First-principles data

When TaTiRu2 (Pmma) ((010) in-plane biaxial strain of +1.5%, no out-of-plane cell relaxation) is calculated with DFT (PBEsol), the N(E) within ~0.2 eV of E_F is 0.630 states/eV per atom, the E(ε) − E(0) is 9.751 meV/atom and the average in-plane stress (tensile positive) is 7.101 GPa. We ran r2SCAN+rVV10 on Y2TaMoCSi2 (Cm) (using the Y2CrMoCSi2 cell parameters) and found that its N(E) within ~0.2 eV of E_F is 0.364 states/eV per atom. We ran DFT (LDA) on Cs2TaBr6 (Fm-3m) and found that its N(E) within ~0.2 eV of E_F is 0.867 states/eV per atom. We ran hybrid DFT (HSE06) on SrAgAl (P-62m) (using the SrAgIn cell parameters) and found that its N(E) within ~0.2 eV of E_F is 0.492 states/eV per atom. We ran DFT (PBEsol) on Co3Al2B2 (Cmmm) and found that its N(E) within ~0.2 eV of E_F is 0.651 states/eV per atom, its isotropic shear modulus μ (Hill approximation) is 98.21 GPa, its E_VRH is 253.8 GPa, its Poisson's ratio (Voigt–Reuss–Hill average) is 0.292, its longitudinal wave speed c_L in a polycrystal is 7.304 km s⁻¹ and its polycrystalline shear wave velocity is 3.958 km s⁻¹. We ran DFT (PBEsol) on WTi2Al3 (Amm2) (uniaxial [001] strain of -2.4%) and found that its N(E) within ~0.2 eV of E_F is 0.703 states/eV per atom, its E(ε) − E(0) is 3.285 meV/atom and its uniaxial stress σ (positive in tension) is -2.575 GPa. We ran hybrid DFT (HSE06) on Y4PdAu2Zn (R-3m) and found that its N(E) within ~0.2 eV of E_F is 0.444 states/eV per atom, its isotropic shear modulus μ (Hill approximation) is 35.28 GPa, its E_VRH is 92.62 GPa, its elastic tensor component C11 is 129.5 GPa, its elastic tensor component C12 is 62.57 GPa and its elastic tensor component C13 is 55.73 GPa. We ran DFT (r2SCAN) on MgBi (P63/mmc) (using the LiBi cell parameters) (remark: doubtful) and found that its N(E) within ~0.2 eV of E_F is 0.396 states/eV per atom.